DFT results

Compound; Symmetry; System; Method; Remark; Result
HZO (HfZrO4); Pc, #7; Y dopant on a Hf site paired with a F dopant on an O site, polar orthorhombic phase, Hf and Zr in alternate (001) planes, charge 0, on the O site with 2 Hf at 2.04 to 2.13 Å and 1 Zr at 2.17 Å, atom: Hf with 6 O at 2.03 to 2.22 Å and 1 F at 2.22 Å, 2.2 Å from the defect; HSE06 ΔSCF on r2SCAN geometries; "such values missed their lab check, which had only other elements; the frozen core may make Hf's shifts 10 to 20% too large"; core-level Hf 4f binding-energy shift (relative to the perfect crystal) 0.22 eV
clean Cu(100); -; N atom (bonded to N, and to 2 Cu of the surface) of intact adsorbed N2O, coverage 0.99 × 10¹⁴ cm⁻²; RPBE ΔSCF on r2SCAN+rVV10 geometries; "not checked against measurements; at best metastable, as a reacted form is lower"; core-level N 1s binding-energy shift (relative to N bonded to N in gaseous N2O, after adding the adsorbate-free surface's work function) -6.58 eV
a bilayer of α-In2Se3-type In2S3 (fourfold side down) on α-In2Se3-type In2S3 (fourfold side up) in AcBbA BcCaB stacking; -; under a vertical pressure of 2 GPa, sites lettered from the bottom, anions in capitals; HSE06 on r2SCAN+rVV10 geometries; "not checked against measurements; a layer's own planes slip at some shifts, so it may keep its form only by symmetry"; calculated band gap 1.85 eV
hexagonal lanthanum oxide; -; Cu dopant on a La site; hybrid DFT (HSE06); "the carriers may be the host's own; a charge may not be stable; a further charge may be stable; this method missed its lab check"; highest stable charge 4 e
gaseous NiF(iPr-amd)⁺; -; quartet, cation of: (N,N'-diisopropylacetamidinato)fluoronickel; ωB97M-V//ωB97X-D3(BJ); "the doublet is spin-contaminated, so the true gap may differ much; a ground state's spin is unsure"; electronic energy of the doublet relative to the quartet 0.08 eV
Mo_Al at the Σ5 (310)[001] STGB of CsCl-type IrAl; -; area per solute atom of 0.85 nm²; RPBE; not checked against measurements; Rice-Wang change in the work of separation per solute atom (negative if embrittling) (solute left where the cleavage finds it) 0.87 eV
zinc oxide (ZnO); -; Te dopant on an O site, N↑ − N↓ equivalent to 0 μB at q = +4 and 1 μB at q = +3, higher-lying local minimum at q = +3; DD-r2SCAN; "the same atoms are lower as another defect; a lower electronic state was found; one charge is never the lowest (negative U); an unsure charge correction; one vibration describes it poorly; such barriers missed their lab check, and real ones can be far lower"; "Marcus capture barrier (electron capture at charge +4) 0.12 eV; classical capture barrier from the configuration-coordinate curves (hole capture at charge +3) 0.41 eV; Marcus capture barrier (hole capture at charge +3) 0.11 eV"
a-InGaO (In:Ga = 2:1); -; "O atom (neighbours In at 2.05 Å (which has 5 O), In at 2.06 Å (5 O), In at 2.16 Å (6 O); 2.6 Å from the defect) at an O vacancy (charge +2; the missing O was bonded to 4 In; nearest metals In at 2.3 Å, In at 2.4 Å, In at 2.5 Å, In at 2.8 Å and In at 3.0 Å), spectrum broadened by 1 eV, photon energies calibrated using the experimental ZnO peak"; LAK with a full core hole on r2SCAN geometries; "not checked against measurements; a learned potential made the glass"; "peak cross-section of the O K-edge absorption (1st of 4 peaks) 0.88 Mb; peak cross-section of the O K-edge absorption (2nd of 4 peaks) 0.54 Mb; peak cross-section of the O K-edge absorption (3rd of 4 peaks) 0.57 Mb; peak cross-section of the O K-edge absorption (4th of 4 peaks) 0.41 Mb"
clean AlN(10-10); -; etch step NF3(g) → 3 F (each on 1 Al) + N (on 1 Al and 1 N), with the surface's Al-N formed, and Al-N, Al-N and Al-N parted (NF3 breaking its N-F bond), cell area 0.93 nm²; HSE06-D3(BJ)//r2SCAN+rVV10; crowded by its periodic images; "calculated gap of the thin slab with its surface states (before the step) 3.89 eV; highest occupied level of the slab (before the step, relative to vacuum) -6.34 eV; lowest unoccupied level of the slab (before the step, relative to vacuum) -2.45 eV; calculated gap of the thin slab with its surface states (with the products adsorbed) 3.27 eV"
amorphous InGaZnO4; -; "O atom (bonded to 1 In, 1 Ga and 1 Zn; 3.73 Å from the defect) at interstitial H (charge -1; as H on metal; nearest metals In at 1.8 Å, In at 2.2 Å, Zn at 2.4 Å, Ga at 3.1 Å and Ga at 3.3 Å)"; HSE06 on r2SCAN geometries; "such values missed their lab check; a learned potential made the glass; usually not the lowest form at this charge; includes a lasting rearrangement of the glass"; quadrupole coupling C_Q of ¹⁷O -3.32 MHz
monoclinic HfO2; P21/c; Sr on Hf's site next to a vacancy of O, on the O site with 3 Hf neighbours at a mean 2.08 Å, net spin 0 μB at charge 0 and 1 μB at charge -1; HSE06 + one-dimensional multiphonon theory; such values missed their lab check badly, and real capture can be far faster; "direct multiphonon capture cross-section at 300 K (electron capture at charge 0) 1.3e-14 cm²; direct multiphonon capture cross-section at 150 K (electron capture at charge 0) 2.1e-14 cm²; direct multiphonon capture cross-section at 450 K (electron capture at charge 0) 8.9e-15 cm²; direct multiphonon capture coefficient at 300 K (electron capture at charge 0) 1.2e-07 cm³/s; activation energy of the capture cross-section near 300 K (electron capture at charge 0) -0.02 eV"
non-crystalline In–Ga–Zn oxide with [In]:[Ga]:[Zn] = 5:1:6; -; "In atom (bonded to 6 O; 3.73 Å from the defect) at an O vacancy (charge +2; the missing O was bonded to 3 In; nearest metals In at 2.1 Å, In at 2.3 Å, In at 2.4 Å, In at 3.0 Å and In at 3.2 Å)"; LAK on r2SCAN geometries; "such values missed their lab check, which had only other elements; a learned potential made the glass"; quadrupole coupling C_Q of ¹¹⁵In -315 MHz
reaction ZrCpCl2* + Al(CH3)2Cl2* → Zr(CH3)CpCl2* + Al(CH3)Cl2* on Al-terminated D023-ZrAl3(110); -; -; rev-vdW-DF2; this method missed its lab check; activation barrier from the separately adsorbed reactants 1.65 eV
alpha-Al2O3; R-3c; Ir on Al's site, charge -2, spin 1, about C3 symmetry, nucleus: O with 3 Al at 1.78 to 1.91 Å and 1 Ir at 2.32 Å, 2.32 Å from the atom with the most spin, mean of 3 alike; r2SCAN on HSE06 geometries; this charge is never the stable one; "quadrupole coupling eQVzz/h of ¹⁷O 2.09 MHz; net spin on the atom (in its Voronoi cell) 0.082 electrons"
interstitial O near the SiO2/4H-SiC interfaces on both polar faces; -; 4.6 Å into the 4H-SiC from interface 1, the Si face, (0001), of 4H-SiC against SiO2, bonded to 1 C + 1 Si at charge 0, bonded to 3 Si at charge -2, Fermi level at the VBM of 4H-SiC, against O2 molecules; hybrid DFT (HSE06); "one site in one model; a charge may be bound only by the small cell; not checked against measurements"; formation energy (charge -1) 3.91 eV
bare Si0.5Ge0.5(100) in the p(2×2) buckled-dimer reconstruction; -; "surface Si atom (bonded to Si and 2 Ge, and to As of the adsorbate; 0.4 Å below the adsorbate-free surface's top heavy atom) beside reacted AsH3 (split into AsH2 (on Si) and H (on Si)), coverage 0.82 × 10¹⁴ cm⁻²"; r2SCAN on r2SCAN+rVV10 geometries; "one random arrangement of the alloy; other products may be lower"; "Bader charge of Si (ground state) 0.41 e; Bader charge of Si (with the core hole, counting its charge) -0.68 e"